Calculated properties

compound & symmetry & case & theory & remark & result \\
\hline
H interstitial in amorphous In-Ga-Zn-O (In:Ga:Zn = 2:3:1) & - & 174-atom supercell, sample 2, E_F at the CBM, referenced to ½H2 & DFT (r2SCAN) & a learned potential made the glass; the activation energy is too high, to judge by measurements & E_f + E_m (lowest formation energy, long-range migration barrier), q = +1 0.03 eV \\
hexagonal ZrB2 & P6/mmm, #191 & AlB2-type crystal, [-12-10] shear loading on (10-10), cell otherwise free to relax & DFT (r2SCAN) & not checked against measurements & engineering shear strain γ at the ideal shear strength 17.5 % \\